With HSE06, as a correction to r²SCAN+rVV10, we obtain for trigonal BrPrRb2Te2(01-12) surface in P-3m1, no. 164 (against: GaAs) (remark: 4f levels left out) an ionisation energy by HSE06 of 4.76 eV and an electron affinity by HSE06 of 2.58 eV. Calculations on trigonal Mn4O9Sb2 in P-3c1, no. 165 with r²SCAN+U yield a density of 5.68 g/cm³ and an energy above competing phases of 3 meV/atom.